Calculated properties

| Formula | System | Theory | Remark | Result |
|---|---|---|---|---|
| β-Si3N4(0001) with 6.0 NH2/nm² and 6.0 NH/nm² | band of the scissor of NH2 bonded to Si (6 modes per cell) at the reacting site after the step N-MoF5* + N2H4 → N-MoF4(NHNH2)* + HF (earlier: MoF6 binds at N-H and loses F as HF; one surface proton had also moved), 1.5 nm² cell | r2SCAN+rVV10 | such values missed their lab check in r2SCAN+rVV10; the product may have lower forms | harmonic wavenumber of the lowest mode in the band 1530 1/cm; ω_harm (highest mode of the band) 1593 1/cm; harmonic vibrational frequency for an electric field normal to the surface 1562 1/cm; harmonic frequency for in-plane polarization 1576 1/cm |
| monolayer of MoS2 | one impact of a neutral 25 eV He atom, incident along the normal, on a line that passes 1.44 Å from S at the top and 1.89 Å from S at the top, slab at 0 K | r2SCAN molecular dynamics | one trajectory, not a mean | final kinetic energy of the remaining atoms after 91 fs 0.33 eV; net potential energy gained by the end of the 91 fs simulation 0.47 eV; cumulative energy removed by heat-bath damping at the end of the run (t = 91 fs) 0.00 eV |